{"formula": "AlAgZr", "sg": "P-6m2, No. 187", "case": "[0001] axis strained uniaxially by +0.75%", "xc": "HSE06", "volume [Å³/atom]": 19}
{"formula": "ordered Hf0.5Ti0.5Si", "sg": "Pmn21, No. 31", "xc": "LDA", "theoretical band gap [eV]": 0.0}
{"formula": "SnTi2S3Se3", "sg": "P3m1, No. 156", "case": "constrained to the Hf2SnS3Se3 lattice", "xc": "r2SCAN+D3(BJ)", "lowest optical phonon at the zone centre (negative if imaginary) [cm⁻¹]": 17.55}
{"formula": "Pb2Sn2CaS5", "sg": "Imm2, No. 44", "xc": "r2SCAN", "volume [Å³/atom]": 25}
{"formula": "γ′-Ni3Al", "sg": "Pm-3m", "case": "+1.6% biaxial strain in the (001) plane", "xc": "HSE06", "lowest optical phonon at the zone centre (negative if imaginary) [cm⁻¹]": 205.6}
{"formula": "ordered Cd0.4Hg0.6S0.6Se0.4", "sg": "Imm2, No. 44", "case": "-2.4% (001) biaxial strain", "xc": "r2SCAN", "volume [Å³/atom]": 27}
{"formula": "V6Cr3Mo", "sg": "Amm2", "xc": "PBEsol", "bulk modulus [GPa]": 228}
{"formula": "Cu4PtMg", "sg": "F-43m, No. 216", "xc": "HSE06", "density of states within about 0.2 eV of the Fermi level [states/eV per atom]": 0.252}
{"formula": "CuRu2Mo", "sg": "I4/mmm, No. 139", "xc": "MACE-MPA-0 (machine-learned potential)", "volume [Å³/atom]": 14}
{"formula": "BaVBiO6", "sg": "P312", "xc": "B3PW91", "theoretical band gap [eV]": 2.5}
{"formula": "KGeSb", "sg": "P63mc, No. 186", "xc": "r2SCAN", "density [g/cm³]": 4.024, "mean distance to the nearest neighbour [Å]": 2.970, "lattice constant a [Å]": 4.148, "lattice constant c [Å]": 12.93, "mean distance from the K site to its 7 nearest neighbours [Å]": 3.557}
{"formula": "SnY2S4", "sg": "C2/m, No. 12", "xc": "r2SCAN", "remark": "without LO-TO splitting", "top optical phonon [cm-1]": 293}
{"formula": "ordered Ga0.5Al0.5BN2", "sg": "Amm2, No. 38", "xc": "PBEsol+D3", "remark": "doubtful: it includes the strain energy of another functional's geometry", "energy of formation [eV/atom]": -0.9}
{"formula": "Sr2Ca2Cd2P2BiSb", "sg": "Cm, No. 8", "xc": "r2SCAN+SOC", "energy of formation [eV/atom]": -1.0}
{"formula": "InKS", "sg": "P21/m, No. 11", "case": "+1% (001) biaxial strain", "xc": "r2SCAN+SOC", "volume [Å³/atom]": 31}
{"formula": "MgGe2", "sg": "R-3m, No. 166", "xc": "PET-OMAD-S (machine-learned potential)", "elastic constant C44 [GPa]": 26.93, "Poisson's ratio (Hill average)": 0.277, "longitudinal speed of sound in a polycrystal [km/s]": 4.511, "transverse speed of sound in a polycrystal [km/s]": 2.507, "elastic Debye temperature [K]": 303.8}
{"formula": "GaFe2C", "sg": "C2/m, No. 12", "xc": "LDA", "remark": "not the ground state; doubtful: it includes the strain energy of another functional's geometry", "energy of formation [eV/atom]": -0.1}
{"formula": "Mo3Nb5", "sg": "P4/mmm, No. 123", "case": "pressure: 4.5 GPa", "xc": "HSE06", "volume [Å³/atom]": 16}
{"formula": "AgLiYBa", "sg": "I4/mmm, No. 139", "xc": "SevenNet-l3i5 (machine-learned potential)", "volume [Å³/atom]": 31}
{"formula": "Al4Ga3Zn", "sg": "Imm2, No. 44", "xc": "r2SCAN", "remark": "doubtful: it includes the strain energy of another functional's geometry", "energy of formation [eV/atom]": 0.1}
{"formula": "RuCoNbSi2", "sg": "I-4m2, No. 119", "xc": "PBEsol", "volume [Å³/atom]": 14}
{"formula": "CuRh3Y2", "sg": "R-3m, No. 166", "xc": "r2SCAN", "volume [Å³/atom]": 17}
{"formula": "Al2CuNi", "sg": "P3m1, No. 156", "xc": "rSCAN", "energy of formation [eV/atom]": -0.1}
{"formula": "Au5Pt", "sg": "C2/m, No. 12", "xc": "rev-vdW-DF2", "density of states within about 0.2 eV of the Fermi level [states/eV per atom]": 0.335}
{"formula": "AuRbS", "sg": "Cmcm, No. 63", "xc": "r2SCAN0", "theoretical band gap [eV]": 3.8}
{"formula": "Mg3Ti4", "sg": "P6/mmm, No. 191", "case": "constrained to the Ti4Al3 lattice", "xc": "PBEsol", "theoretical band gap [eV]": 0.0}
{"formula": "InFeBr6", "sg": "P-1", "xc": "HSE06", "theoretical band gap [eV]": 1.7}
{"formula": "Pd2PtHf", "sg": "P4/mmm, No. 123", "xc": "PBEsol", "elastic constant C13 [GPa]": 162.1, "elastic constant C33 [GPa]": 329.5, "elastic constant C44 [GPa]": 123.8, "Poisson's ratio (Hill average)": 0.293, "longitudinal speed of sound in a polycrystal [km/s]": 4.833, "transverse speed of sound in a polycrystal [km/s]": 2.616}
{"formula": "Ga2PN", "sg": "P4/mmm, No. 123", "xc": "rev-vdW-DF2", "volume [Å³/atom]": 14}
{"formula": "AlAg", "sg": "P4mm, No. 99", "xc": "PBEsol", "density of states within about 0.2 eV of the Fermi level [states/eV per atom]": 0.343}
{"formula": "ordered HgS0.8Se0.2", "sg": "I4/mmm, No. 139", "xc": "r2SCAN+rVV10", "density of states within about 0.2 eV of the Fermi level [states/eV per atom]": 0.406}
{"formula": "ordered Hf0.2Ti0.8S2", "sg": "C2/m, No. 12", "case": "+1.6% (001) biaxial strain", "xc": "HSE06", "theoretical band gap [eV]": 0.9}